First-principles data

[r2SCAN meta-GGA] Fd-3m diamond containing 5.5×10²¹ cm⁻³ of substitutional Sb (3.12% of all C sites), periodic charge-neutral doping, pristine r2SCAN lattice constants (remark: not checked against measurements): computed change in the band gap from the dopants' lattice strain alone = -0.239 eV